Simulation summary

With transition-state theory on rev-vdW-DF2//r2SCAN+rVV10 (no better than guessing on published processes), we obtain for the initial uptake of trichloro(cyclopentadienyl)hafnium after the inhibitor butanethiol (100 Pa; a full layer wherever it stays) on bare Cu(111) versus amorphous SiO2 with 4.1 OH per nm² (precursor at 10 Pa) (remark: this method missed its lab check on sticking probabilities; first steps on ideal surfaces, not a film's selectivity; one patch of a glass that a learned potential made; the limits are for a further step that takes 1 s or no time; the slab has a lower form; this approach missed its lab check on selectivity; uptake on Cu(111) is rough; uptake on SiO2 may be too low) a lower bound on log10(r_uptake on Cu(111) / r_uptake on SiO2) at 150 °C of -44.0, a lower bound on log10(r_uptake on Cu(111) / r_uptake on SiO2) at 250 °C of -35.3, a maximum log10 ratio of uptake rates, Cu(111) over SiO2, at 150 °C (upper bound) of -36.5 and a maximum log10 ratio of uptake rates, Cu(111) over SiO2, at 250 °C (upper bound) of -29.3.